| formula | space group | method | result |
|---|---|---|---|
| Y3CmS6 | P21/m, No. 11 | r²SCAN | E above hull 0.0 meV atom⁻¹; E_coh per atom 5.76 eV/atom; density 4.98 g cm⁻³; total moment μ_tot 0.00 μB per formula unit; formation energy with SOC -2.368 eV/atom |
| Ta2TeSe3 | P-6m2, No. 187 | r²SCAN+rVV10 | NN Ta–Se separation 2.61 angstrom; NN Ta–Te separation 2.77 angstrom |
| NiPd4Cu4 | I4/mmm, No. 139 | r²SCAN | bulk modulus B 173 GPa |
| BaAl2Sb2 | R-3m, No. 166 | r²SCAN+rVV10 | N(E_F) with SOC 0.03 per eV per atom |